compound, case, method, remark, result
low-density non-crystalline InGaZnO4 (mass density 4.75 g/cm³), "In atom (bonded to 6 O; to 5 O without the defect; 2.83 Å from the defect) at interstitial H (charge -1; as a hydroxyl; nearest metals In at 2.7 Å, In at 2.8 Å, In at 2.8 Å, Ga at 2.8 Å and Ga at 2.9 Å)", DFT (r2SCAN), "not checked against measurements; a learned potential made the glass; it may ionize in a larger cell; metals trap two of the electrons, and in HSE06 such forms are almost never as stable as charge +1; includes a lasting rearrangement of the glass; without the cell's charged background, about 0.2 eV higher per unit of positive charge; with the core hole its sign may differ", In 1s XPS binding energy shift (initial-state approximation) referenced to the mean of all In sites in the defect-free film 0.60 eV; initial-state In 1s core-level shift (CLS) from the same atom's binding energy in the pristine structure 0.45 eV
alpha-quartz O2Si, "S_O-v_O, net spin 0 μB at charge 0 and 1 μB at charge -1", r²SCAN + one-dimensional multiphonon theory with HSE06 coupling, "the same atoms are lower as another defect; from an extrapolated curve; other routes probably dominate; such values missed their lab check badly, and real capture can be far faster", direct MPE electron capture cross section at room temperature (initial charge 0) 2.5e-23 cm²